Simulation summary

## α-cristobalite SiO₂(101) with a single-silanol surface concentration of 4.9 × 10¹⁴ cm⁻², reaction Ga-O-H* + AlMe3 → Ga-O-AlMe2* + CH4 (next cycle's ligand exchange; following O-H* + GaMe3 → O-GaMe2* + CH4 and then O-GaMe2* + H2O → O-GaMe(OH)* + CH4 and then O-GaMe(OH)* + H2O → O-Ga(OH)2* + CH4; the grafted Ga is bonded to one O and one OH of the surface), simulation cell of area 1.63 nm²
transition-state theory on r²SCAN+rVV10 results
remark: this method missed its lab check on barriers; the starting surface has a lower form
log10(k_f/s⁻¹) at 100 °C starting from the adsorbed pre-reaction complex: 3.7
log10(k_f/s⁻¹) at 200 °C starting from the adsorbed pre-reaction complex: 5.7
log10(k_f/s⁻¹) at 300 °C starting from the adsorbed pre-reaction complex: 7.0
log10(k_f/s⁻¹) at 400 °C starting from the adsorbed pre-reaction complex: 7.9

## hydroxylated anatase TiO2(001), with 4.7 terminal OH per nm², reaction OH* + EtOH → OEt* + H2O (surface group's replacement), 1.28 nm² cell
transition-state theory on RPBE//r²SCAN+rVV10 results
remark: not checked against measurements
lg(k/s⁻¹), adsorbed state → TS, at 300 °C: 4.0
lg(k/s⁻¹), adsorbed state → TS, at 400 °C: 5.3

## clean (0001) surface of Ti, reaction CoCp(CO)2 → Co(C5H5)(CO)* + CO* (dissociative adsorption), surface supercell of 1.19 nm²
transition-state theory on RPBE//r²SCAN+rVV10 results
remark: r2SCAN+rVV10 missed its lab check on barriers; its electronic state is in doubt; may bind too weakly, as it quenches the slab's magnetism in r2SCAN+rVV10; r2SCAN+rVV10's magnetism here may be an artefact
lg(k/s⁻¹), adsorbed state → TS, at 100 °C: 4.4
lg(k/s⁻¹), adsorbed state → TS, at 200 °C: 6.2
lg(k/s⁻¹), adsorbed state → TS, at 300 °C: 7.4
lg(k/s⁻¹), adsorbed state → TS, at 400 °C: 8.2

## a-InGaZnO₄ surface with an areal OH density of 6.9 × 10¹⁴ cm⁻², reaction O-H* + GaEt3 → O-GaEt2* + C2H6 (first ligand exchange), simulation cell of area 1.16 nm²
transition-state theory on r²SCAN+rVV10 results
remark: this method missed its lab check on barriers; one patch of a glass that a learned potential made
log10(k_f/s⁻¹) at 100 °C starting from the adsorbed pre-reaction complex: 5.7
log10(k_f/s⁻¹) at 200 °C starting from the adsorbed pre-reaction complex: 7.2
log10(k_f/s⁻¹) at 300 °C starting from the adsorbed pre-reaction complex: 8.1
log10(k_f/s⁻¹) at 400 °C starting from the adsorbed pre-reaction complex: 8.7

## amorphous Si2N2O with 1.7 NH2, 3.4 OH and 3.4 NH per nm², reaction NH2* + H2S → SH* + NH3 (surface group's replacement), simulation cell of area 1.18 nm²
transition-state theory on r²SCAN+rVV10 results
remark: not checked against measurements; a higher saddle may lie on the way; its edge-sharing tetrahedra may be unusually reactive; one patch of a glass that a learned potential made
log10(k_f/s⁻¹) at 300 °C starting from the adsorbed pre-reaction complex: 6.3
log10(k_f/s⁻¹) at 400 °C starting from the adsorbed pre-reaction complex: 7.0

## (112̄0) surface of 4H-SiC with H adsorbed on the remaining sites, reaction F* + H* → HF(g) (recombinative desorption) at two bonded surface atoms (Si-F and C-H), simulation cell of area 1.07 nm²
transition-state theory on HSE06-D3(BJ)//r²SCAN+rVV10 results
remark: r2SCAN+rVV10 missed its lab check on barriers; the products lie above the transition state
log_10 of the elementary rate constant k in s⁻¹ for passage over the barrier at T = 1100 °C: -0.1
log_10 of the elementary rate constant k in s⁻¹ for passage over the barrier at T = 1350 °C: 2.1
log_10 of the elementary rate constant k in s⁻¹ for passage over the barrier at T = 1600 °C: 3.7

## (100) HfF₄, ligand transfer F* + Zn(C2H5)2 → C2H5* + ZnF(C2H5), which hands C2H5 to a top Hf atom (originally bonded to 6 F), cell area 1.52 nm²
transition-state theory on HSE06-D3(BJ)//r²SCAN+rVV10 results
remark: r2SCAN+rVV10 missed its lab check on barriers; a higher saddle may lie on the way; the barrier may be largely the molecule's release from another site; the products lie above the transition state
log10 of the rate coefficient in s⁻¹ for crossing the activation barrier from the adsorbed state, 150 °C: 10.0
log10 of the rate coefficient in s⁻¹ for crossing the activation barrier from the adsorbed state, 250 °C: 10.4
log10 of the rate coefficient in s⁻¹ for crossing the activation barrier from the adsorbed state, 350 °C: 10.6

## otherwise clean InP(110) surface, reaction Ga(CH3)2* → GaCH3* + CH3* (decomposition of an adsorbed fragment; the group's CH3 moves to a surface In atom that is bonded to its site, and its Ga atom bonds to a surface P atom that is two bonds from its site) at two bonded surface atoms (In-CH3 and P-Ga(CH3)2), surface supercell of 1.47 nm²
transition-state theory on r²SCAN+rVV10 results
remark: this method missed its lab check on barriers
log10 of the rate coefficient for crossing the barrier, in s⁻¹, at 400 °C: 6.9
log10 of the rate coefficient for crossing the barrier, in s⁻¹, at 550 °C: 8.0
log10 of the rate coefficient for crossing the barrier, in s⁻¹, at 700 °C: 8.7

## β-Mo₂N (001), clean surface, etch step *NH2 + *NH → *N + NH3(g) (NH3 forming from NH2 and a neighbouring NH; once the site has reacted with 3 HBr), cell area 1.44 nm²
transition-state theory on RPBE//r²SCAN+rVV10 results
remark: not checked against measurements; its electronic state is in doubt; other bonds change too; r2SCAN+rVV10's magnetism here may be an artefact; the initial surface may have a lower form; the surface is metastable, as it has a lower form
log10 of the rate coefficient for barrier crossing in s⁻¹ at 25 °C: -14.1
log10 of the rate coefficient for barrier crossing in s⁻¹ at 250 °C: -2.3
log10 of the rate coefficient for barrier crossing in s⁻¹ at 600 °C: 4.0

## hydrogen-covered silicon (001)-2×1 surface containing rebonded SB steps, reaction SiH3(g) + H* → SiH4(g) (abstraction by a radical) at a surface Si atom that is rebonded to a step, surface supercell of 4.73 nm²
transition-state theory on r²SCAN+rVV10 results
remark: this method missed its lab check on barriers; a barrierless path may exist; the surface has already gained unpaired spins
lg(k/s⁻¹), adsorbed state → TS, at 400 °C: 11.2
lg(k/s⁻¹), adsorbed state → TS, at 600 °C: 12.1

## bare Cu(110), reaction NH3 → NH2* + H* (dissociative adsorption), 1.08 nm² cell
transition-state theory on rev-vdW-DF2//r²SCAN+rVV10 results
remark: r2SCAN+rVV10 missed its lab check on barriers
lg(k/s⁻¹), adsorbed state → TS, at 400 °C: 2.6

## Ge(111), with one H on each top Ge atom, reaction Ge-H* + AlMe3 → Ge-AlMe2* + CH4 (ligand exchange on a hydrogen-ended surface), 1.25 nm² cell
transition-state theory on ωB97M-V//r²SCAN+rVV10 with a CCSD(T) cluster correction results
remark: not checked against measurements
lg(k/s⁻¹), adsorbed state → TS, at 300 °C: 2.3
lg(k/s⁻¹), adsorbed state → TS, at 400 °C: 3.7

## otherwise clean Si0.5Ge0.5(001)-2×1, reaction Cl* + H* → HCl(g) (recombinative desorption) at the two atoms of one dimer (Si-Cl and Si-H), 2.46 nm² cell
transition-state theory on r²SCAN+rVV10 results
remark: this method missed its lab check on barriers; a lower path may exist; one random arrangement of the alloy; the saddle may be that of another motion
log10 of the rate coefficient for crossing the barrier, in s⁻¹, at 400 °C: -6.4
log10 of the rate coefficient for crossing the barrier, in s⁻¹, at 600 °C: -1.5
log10 of the rate coefficient for crossing the barrier, in s⁻¹, at 800 °C: 1.6
log10 of the rate coefficient for crossing the barrier, in s⁻¹, at 1000 °C: 3.7

## otherwise clean GaN(101̄0) surface, reaction H* + H* → H2(g) (recombinative desorption) at two top atoms that face each other across a trough (Ga-H and N-H), surface supercell of 1.32 nm²
transition-state theory on r²SCAN+rVV10 results
remark: this method missed its lab check on barriers
log10 of the rate coefficient for crossing the barrier, in s⁻¹, at 700 °C: 6.3
log10 of the rate coefficient for crossing the barrier, in s⁻¹, at 900 °C: 7.4
log10 of the rate coefficient for crossing the barrier, in s⁻¹, at 1100 °C: 8.3

## hydroxylated α-Al₂O₃(0001) slab carrying 15.3 bridging OH groups per square nanometre, reaction O-Al(NMe2)2* + H2O → O-Al(NMe2)(OH)* + HNMe2 (co-reactant's ligand exchange; following O-H* + Al(NMe2)3 → O-Al(NMe2)2* + HNMe2; the grafted Al is bonded to one O and one OH of the surface), simulation cell of area 1.37 nm²
transition-state theory on rev-vdW-DF2//r²SCAN+rVV10 results
remark: r2SCAN+rVV10 missed its lab check on barriers
log10(k/s⁻¹) for barrier crossing from an intermediate at 100 °C: 7.6
log10(k/s⁻¹) for barrier crossing from an intermediate at 200 °C: 8.5
log10(k/s⁻¹) for barrier crossing from an intermediate at 300 °C: 9.2
log10(k/s⁻¹) for barrier crossing from an intermediate at 400 °C: 9.6

## pristine tetragonal SrTiO₃(001) with TiO₂ termination, etch step *OH + *OH → *O + H2O(g) (H2O forming from OH and a neighbouring OH; once the site has reacted with 2 HCl), cell area 1.21 nm²
transition-state theory on rev-vdW-DF2//r²SCAN+rVV10 results
remark: not checked against measurements; the initial surface may have a lower form; the products lie above the transition state
log10 of the rate coefficient for barrier crossing in s⁻¹ at 25 °C: 1.2
log10 of the rate coefficient for barrier crossing in s⁻¹ at 250 °C: 6.2
log10 of the rate coefficient for barrier crossing in s⁻¹ at 600 °C: 8.8

## otherwise clean (110) surface of GaAs subjected to −1.5% strain in the surface plane, reaction CH3* + H* → CH4(g) (recombinative desorption) at two bonded surface atoms (Ga-CH3 and As-H), surface supercell of 1.31 nm²
transition-state theory on ωB97M-V//r²SCAN+rVV10 results
remark: r2SCAN+rVV10 missed its lab check on barriers; a higher saddle may lie on the way
log10 of the rate coefficient for crossing the barrier, in s⁻¹, at 400 °C: 0.0
log10 of the rate coefficient for crossing the barrier, in s⁻¹, at 550 °C: 2.4
log10 of the rate coefficient for crossing the barrier, in s⁻¹, at 700 °C: 4.0

## hydroxylated hexagonal La₂O₃(0001) (10.0 OH nm⁻²), reaction O-H* + ZrCl4 → O-ZrCl3* + HCl (first ligand exchange), surface supercell of 1.20 nm²
transition-state theory on rev-vdW-DF2//r²SCAN+rVV10 results
remark: r2SCAN+rVV10 missed its lab check on barriers; a higher saddle may lie on the way; the products lie above the transition state
log10(k/s⁻¹) from an intermediate at 100 °C: 3.0
log10(k/s⁻¹) from an intermediate at 200 °C: 5.2
log10(k/s⁻¹) from an intermediate at 300 °C: 6.7
log10(k/s⁻¹) from an intermediate at 400 °C: 7.7

## fluorinated m-ZrO₂(1̄11) with 18.0 F/nm², ligand transfer F* + AlH(CH3)2 → H* + AlF(CH3)2, which hands H to a top Zr atom (originally bonded to 5 F and 3 O), cell area 1.33 nm²
transition-state theory on RPBE//r²SCAN+rVV10 results
remark: r2SCAN+rVV10 missed its lab check on barriers; a higher saddle may lie on the way; a lower path may exist; the products lie above the transition state; the saddle may be that of another motion; the starting site has a lower form; the surface is metastable, as it has a lower form
log10 of the rate coefficient in s⁻¹ for crossing the activation barrier from the adsorbed state, 150 °C: 7.1
log10 of the rate coefficient in s⁻¹ for crossing the activation barrier from the adsorbed state, 250 °C: 8.1
log10 of the rate coefficient in s⁻¹ for crossing the activation barrier from the adsorbed state, 350 °C: 8.8

## clean (0001) surface of Co, reaction BH3 → BH2* + H* (dissociative adsorption), surface supercell of 0.84 nm²
transition-state theory on rev-vdW-DF2//r²SCAN+rVV10 results
remark: r2SCAN+rVV10 missed its lab check on barriers
lg(k/s⁻¹), adsorbed state → TS, at 100 °C: 10.3
lg(k/s⁻¹), adsorbed state → TS, at 200 °C: 11.0
lg(k/s⁻¹), adsorbed state → TS, at 300 °C: 11.5
lg(k/s⁻¹), adsorbed state → TS, at 400 °C: 11.8

## clean GaP (110), reaction As (adatom) + P (top layer) → As (top layer) + P (adatom) (an adatom's exchange into the top layer), surface supercell of 1.25 nm²
transition-state theory on HSE06-D3(BJ)//r²SCAN+rVV10 results
remark: not checked against measurements
log10 of the rate coefficient for crossing the barrier, in s⁻¹, at 400 °C: 6.0
log10 of the rate coefficient for crossing the barrier, in s⁻¹, at 550 °C: 7.3
log10 of the rate coefficient for crossing the barrier, in s⁻¹, at 700 °C: 8.1

## AlN(101̄0) surface terminated by one NH₂ per top-layer Al and one H per top-layer N, reaction N-H* + N-Ta(NH2)4* → (N)2Ta(NH2)3* + NH3 (condensation; following N-H* + TaCl5 → N-TaCl4* + HCl and then N-TaCl4* + NH3 → N-TaCl3(NH2)* + HCl and then N-TaCl3(NH2)* + NH3 → N-TaCl2(NH2)2* + HCl and then N-TaCl2(NH2)2* + NH3 → N-TaCl(NH2)3* + HCl and then N-TaCl(NH2)3* + NH3 → N-Ta(NH2)4* + HCl; the grafted Ta is bonded to one N of the surface), surface supercell of 0.93 nm²
transition-state theory on ωB97M-V//r²SCAN+rVV10 results
remark: not checked against measurements; a surface group had already gained or lost an atom, unlike in the equation; the products lie above the transition state; the starting fragment isn't quite the equation's
log10(k/s⁻¹) from an intermediate at 100 °C: 5.2
log10(k/s⁻¹) from an intermediate at 200 °C: 6.8
log10(k/s⁻¹) from an intermediate at 300 °C: 7.8
log10(k/s⁻¹) from an intermediate at 400 °C: 8.6

## clean GaSb (110), reaction Te(C2H5)2(g) → TeC2H5* + C2H5* (dissociative adsorption; TeC2H5 goes to the Sb atom and C2H5 to the Ga atom) at two bonded surface atoms (bare Ga and bare Sb), surface supercell of 1.58 nm²
transition-state theory on rev-vdW-DF2//r²SCAN+rVV10 results
remark: r2SCAN+rVV10 missed its lab check on barriers
lg(k/s⁻¹), adsorbed state → TS, at 400 °C: 2.7
lg(k/s⁻¹), adsorbed state → TS, at 550 °C: 4.7
lg(k/s⁻¹), adsorbed state → TS, at 700 °C: 6.1

## Pd(111) bearing 3.8 terrace Cl per nm², etch step *PdCl + *Cl → PdCl2(g) (the Pd is an adatom, and takes Cl from the terrace), cell area 1.05 nm²
transition-state theory on r²SCAN+rVV10 results
remark: not checked against measurements; r2SCAN+rVV10's magnetism here may be an artefact; the products lie above the transition state; the saddle may be that of another motion
log10 of the rate coefficient for barrier crossing in s⁻¹ at 25 °C: 11.4
log10 of the rate coefficient for barrier crossing in s⁻¹ at 250 °C: 11.8
log10 of the rate coefficient for barrier crossing in s⁻¹ at 600 °C: 12.0

## hydroxylated wurtzite ZnO(0001) with 5.6 bridging OH/nm², reaction O-Sn(NMe2)3* + H2O → O-Sn(NMe2)2(OH)* + HNMe2 (co-reactant's ligand exchange; following O-H* + Sn(NMe2)4 → O-Sn(NMe2)3* + HNMe2; the grafted Sn is bonded to one O and one OH of the surface), surface supercell of 1.08 nm²
transition-state theory on RPBE//r²SCAN+rVV10 results
remark: r2SCAN+rVV10 missed its lab check on barriers; a higher saddle may lie on the way; the barrier may be largely the molecule's release from another site; the polar slab has an unscreened field
lg(k/s⁻¹), adsorbed state → TS, at 400 °C: 6.9

## zinc-blende ZnS(110) bearing a full H₂S layer (one per top Zn) that is one-third dissociated to SH and H, reaction S-H* + InMe3 → S-InMe2* + CH4 (first ligand exchange), surface supercell of 1.22 nm²
transition-state theory on r²SCAN+rVV10 results
remark: this method missed its lab check on barriers
lg(k/s⁻¹), adsorbed state → TS, at 100 °C: 10.3
lg(k/s⁻¹), adsorbed state → TS, at 200 °C: 10.8
lg(k/s⁻¹), adsorbed state → TS, at 300 °C: 11.2
lg(k/s⁻¹), adsorbed state → TS, at 400 °C: 11.4

## β-Ga₂O₃(010) terminated by 5.8 singly coordinated and 5.8 bridging OH per nm², reaction O-H* + Sn(NMe2)4 → O-Sn(NMe2)3* + HNMe2 (first ligand exchange), simulation cell of area 1.37 nm²
transition-state theory on HSE06-D3(BJ)//r²SCAN+rVV10 results
remark: r2SCAN+rVV10 missed its lab check on barriers; a lower path may exist
log10(k_f/s⁻¹) at 100 °C starting from the adsorbed pre-reaction complex: 9.1
log10(k_f/s⁻¹) at 200 °C starting from the adsorbed pre-reaction complex: 9.8
log10(k_f/s⁻¹) at 300 °C starting from the adsorbed pre-reaction complex: 10.3
log10(k_f/s⁻¹) at 400 °C starting from the adsorbed pre-reaction complex: 10.7

## (0001)-oriented beta-Si₃N₄ with surface concentrations of 6.0 NH₂/nm2 and 6.0 NH/nm2, reaction N-SiH(NH2)2* + NH3 → N-Si(NH2)3* + H2 (co-reactant's ligand exchange; following N-H* + SiH2Cl2 → N-SiH2Cl* + HCl and then N-SiH2Cl* + NH3 → N-SiH2(NH2)* + HCl and then N-SiH2(NH2)* + NH3 → N-SiH(NH2)2* + H2; the grafted Si is bonded to one NH of the surface), simulation cell of area 1.50 nm²
transition-state theory on rev-vdW-DF2//r²SCAN+rVV10 results
remark: r2SCAN+rVV10 missed its lab check on barriers; a higher saddle may lie on the way
log10(k_f/s⁻¹) at 300 °C starting from the adsorbed pre-reaction complex: -2.3
log10(k_f/s⁻¹) at 400 °C starting from the adsorbed pre-reaction complex: -0.3

## (101̄4) NiCl₂, ligand transfer Cl* + SiI(CH3)3 → I* + SiCl(CH3)3, which hands I to a top Ni atom (originally bonded to 5 Cl), cell area 1.44 nm²
transition-state theory on rev-vdW-DF2//r²SCAN+rVV10 results
remark: r2SCAN+rVV10 missed its lab check on barriers
log10 of the rate coefficient in s⁻¹ for crossing the activation barrier from the adsorbed state, 150 °C: 1.1
log10 of the rate coefficient in s⁻¹ for crossing the activation barrier from the adsorbed state, 250 °C: 3.3
log10 of the rate coefficient in s⁻¹ for crossing the activation barrier from the adsorbed state, 350 °C: 4.7

## otherwise clean adatom-terminated Ge(111)(2×2), reaction I* + H* → HI(g) (recombinative desorption) at an adatom and the nearest rest atom (Ge-I and Sn-H), surface supercell of 1.66 nm²
transition-state theory on RPBE//r²SCAN+rVV10 results
remark: r2SCAN+rVV10 missed its lab check on barriers; the products lie above the transition state; the saddle may be that of another motion
log10 of the rate coefficient for crossing the barrier, in s⁻¹, at 300 °C: 6.2
log10 of the rate coefficient for crossing the barrier, in s⁻¹, at 400 °C: 7.2
log10 of the rate coefficient for crossing the barrier, in s⁻¹, at 500 °C: 8.0

## bixbyite Y₂O₃(111) fluorinated to 9.3 F nm⁻², etch step *YF3 + *O + HF(g) + HF(g) → *YF3-F + *O-H + HF(g) (HF splitting its H-F bond over YF3 and O, with a second HF as the proton's relay), in-plane cell area of 1.94 nm²
transition-state theory on HSE06-D3(BJ)//r²SCAN+rVV10 results
remark: not checked against measurements; the products lie above the transition state; the surface has many forms, and lower ones may exist
log₁₀[k(25 °C)/s⁻¹] for reaction from the adsorbed complex: -3.8
log₁₀[k(250 °C)/s⁻¹] for reaction from the adsorbed complex: 3.5
log₁₀[k(600 °C)/s⁻¹] for reaction from the adsorbed complex: 7.4

## bare TiN(100), reaction ZrCp(NMe2)3 → Zr(C5H5)(NMe2)2* + NMe2* (dissociative adsorption), 1.16 nm² cell
transition-state theory on r²SCAN+rVV10 results
remark: this method missed its lab check on barriers; a structure isn't fully relaxed; crowded by its periodic images; its electronic state is in doubt
lg(k/s⁻¹), adsorbed state → TS, at 100 °C: 2.2
lg(k/s⁻¹), adsorbed state → TS, at 200 °C: 4.5
lg(k/s⁻¹), adsorbed state → TS, at 300 °C: 5.9
lg(k/s⁻¹), adsorbed state → TS, at 400 °C: 7.0